Within LDA, the point defect Bi_Ge (site 9 of 13) in rhombohedral ordered Ge0.8125Si0.1875 (R3m) (site fraction 1/39) is found to have a calculated gap between the highest occupied and lowest unoccupied levels of 0.000 eV.

The (010) surface of HfTi7N4 (Imm2) (6.9 Å film) was studied in r2SCAN, where its DOS near E_F (about ±0.2 eV) equals 0.738 states/eV per atom.

Within r2SCAN, orthorhombic AlGaZn2La (Imm2) is found to have a unit-cell parameter a of 4.241 Å, a cell length b of 4.258 Å, a length of lattice vector c of 10.87 Å, a ρ_calc of 6.200 g/cm^3, a mean nearest-neighbor separation of 2.667 Å and a min. internuclear distance of 2.494 Å.

Measurements on undoped AlAgTe2 (I-42d) find a band gap of 2.27 eV. The point defect Na_Ag in chalcopyrite AlAgTe2 (site fraction 1/8) was studied in r2SCAN, where its calculated largest energy gap near the Fermi level equals 1.767 eV and its calculated gap between the highest occupied and lowest unoccupied levels equals 1.767 eV.

Sb substituting for Se (5-fold site) in In4Se3S2 (C2/m) (16.7% Sb) was studied in HSE06, where its DOS near E_F (about ±0.4 eV) equals 0.195 states/eV per atom.

Within r²SCAN+rVV10, the neutral point defect Vac_Al (site 1 of 3) in monoclinic ordered Ga0.25Al0.75Sb (Pm) (cell size N_atoms = 32) is found to have a calculated largest energy gap near the Fermi level of 0.678 eV and a calculated gap between the highest occupied and lowest unoccupied levels of 0.000 eV.

Within PET-MAD-S 1.6 (machine-learned potential), orthorhombic AlAu3 (Fmmm) is found to have an average volume per atom of 16.8 Å³/atom.

Within r²SCAN+D4, Ga substituting for Mg in MgAu2F8 (P21/c) (1 in 4) is found to have a total spin magnetic moment of the cell of 1 μ_B and a largest local spin magnetic moment μ_spin of 0.112 μ_B.